Calculated properties

| formula | system | functional | remark | ⟨ICOHP⟩ of I–Cu bonds, added I bound to 4 Cu [eV] | mean ICOBI per I–Cu bond, added I with 4 Cu neighbors |
|---|---|---|---|---|---|
| I adsorbed on clean Cu(110), coverage 2.8 nm⁻² | 0.72 nm² surface cell | r2SCAN+rVV10 | from a provisional projection | -0.82 | 0.14 |